Calculated properties

compound, symmetry, theory, elastic shear modulus [GPa], E [GPa], measured
MgMn3Au2Te12, P2/m, DFT (r2SCAN), 18, 45, -
SrLi2C3, I4/mmm, DFT (r2SCAN), 34.7, 89.7, -
Ti2Si2PSe, P21/m, DFT (r2SCAN), 90, 220, -
AlNiSc, Cmcm, DFT (r2SCAN), 68, 172, -
B2O3-I, -, DFT (r2SCAN), 50, 114, "B2O3 (amorphous): shear modulus 6.4 GPa (solid-like (unrelaxed) modulus of the glass), Young's modulus 17 GPa"
SnH6C2P2O6, P31c, r2SCAN+rVV10, 13, 31, -
Co7Li16Cs16BO32, P1, r2SCAN+U, 20, 51, -
Ta8N13, C2/m, DFT (r2SCAN), 93, 245, -
Ga3Ni8Co, C2/m, DFT (r2SCAN), 87, 227, -
Ga2ZnGeN4, I-4, DFT (r2SCAN), 108, 274, -
Ni2SbTe, P-3m1, DFT (r2SCAN), 22, 54, -
ReB, Pnma, DFT (r2SCAN), 135, 363, -